* amorphous In-Ga-Zn-O (In:Ga:Zn = 2:3:1), O atom (bonded to 2 In, 1 Ga and 1 Zn; 3.21 Å from the defect) at interstitial H (charge -1; as H on metal; nearest metals In at 1.7 Å, In at 3.0 Å, Ga at 3.1 Å, Ga at 3.3 Å and Ga at 3.6 Å): r²SCAN (remark: such values missed their lab check; a learned potential made the glass; usually not the lowest form at this charge) NQCC C_Q for ¹⁷O -2.50 MHz, η_Q 0.17
* clean InN(11-20), reaction Mg(C5H5)2(g) → MgC5H5* + C5H5* (dissociative adsorption; MgC5H5 goes to the N atom and C5H5 to the In atom) at two top atoms that face each other across a trough (bare In and bare N), 1.40 nm² cell: RPBE//r2SCAN+rVV10 (remark: r2SCAN+rVV10 missed its lab check on barriers; a higher saddle may lie on the way; a lower path may exist; the saddle may be that of another motion) activation energy from the adsorbed state 1.13 eV, ΔE_TS with reactants at infinite separation as reference 0.89 eV, reverse barrier from an intermediate 0.77 eV
* amorphous In-Ga-O with In:Ga = 2:1, Ga atom (bonded to 5 O; 2.52 Å from the defect) at interstitial H (charge -1; as a hydroxyl; nearest metals Ga at 2.5 Å, In at 2.7 Å, In at 2.8 Å, In at 3.0 Å and In at 3.1 Å): HSE06 on r2SCAN geometries (remark: such values missed their lab check; a learned potential made the glass; it may ionize in a larger cell; metals trap two of the electrons, and in HSE06 such forms are almost never as stable as charge +1; includes a lasting rearrangement of the glass) NQCC C_Q for Ga-71 14.4 MHz
* hydroxyl-covered monoclinic HfO2(-111) with OH densities of 2.3 nm⁻² (terminal) and 2.3 nm⁻² (bridging), Si atom (bonded to F and 3 C) of intact adsorbed SiMe3F, surface coverage 0.76 nm⁻²: HSE06 ΔSCF on r2SCAN+rVV10 geometries (remark: not checked against measurements; at best metastable, as a reacted form is lower) core-level Si 2p3/2 binding-energy shift (relative to Si bonded to F and 3 C in gaseous SiMe3F) 0.06 eV
* Si(110) with all other surface sites terminated by H, reaction BH2* + H* → BH* + H2(g) (elimination from an adsorbed fragment; the group's H leaves with the other site's H) at two bonded surface atoms (Ge-BH2 and Ge-H), A_cell = 1.25 nm²: rev-vdW-DF2//r2SCAN+rVV10 (remark: not checked against measurements) ΔE_rxn (to separated products) 1.34 eV
* α-cristobalite SiO2(101) with 4.9 single silanols per nm², reaction Sn-O-H* + TiCl4 → Sn-O-TiCl3* + HCl (next cycle's ligand exchange; following O-H* + SnCl4 → O-SnCl3* + HCl and then O-SnCl3* + H2O → O-SnCl2(OH)* + HCl and then O-SnCl2(OH)* + H2O → O-SnCl(OH)2* + HCl and then O-SnCl(OH)2* + H2O → O-Sn(OH)3* + HCl; the grafted Sn is bonded to one O and one OH of the surface), 1.63 nm² cell: r2SCAN+rVV10 (remark: the starting surface has a lower form; so low a frequency is only rough) transition-state ν_imag (lower bound) 62 cm⁻¹
* Si–Si bond rupture in aqueous medium with HF2⁻ as the etching species (silicon represented by the cluster Si(SiH3)F2–SiH3), plus 6 explicit H2O, etchant conc. 1 M, proceeding associatively: ωB97M-V/SMD//B3LYP-D4 (remark: this method missed its lab check) G_rel of the product complex (25 °C, reference: infinitely separated reactants) -134.9 kJ/mol
* beta-Ga2O3 [C2/m], Li on Ga's site next to a vacancy of O, on the O site with 3 Ga neighbours at a mean 1.91 Å and the Ga site with 6 O neighbours at a mean 2.00 Å, net spin 1 μB at charge -1 and 0 μB at charge -2, in a metastable form at charge -2: HSE (remark: one charge is never the lowest (negative U); such values missed their lab check) lattice relaxation energy in charge state -1, starting from the relaxed structure of charge state -2 1.86 eV, Huang–Rhys factor S for relaxation in charge state -1 from the geometry of charge state -2 66, effective vibrational quantum ħΩ at charge -1 along the generalized coordinate Q between charge states -1 and -2 25 meV, lattice relaxation energy in charge state -2, starting from the relaxed structure of charge state -1 1.31 eV, Huang–Rhys factor S for relaxation in charge state -2 from the geometry of charge state -1 47, effective vibrational quantum ħΩ at charge -2 along the generalized coordinate Q between charge states -1 and -2 23 meV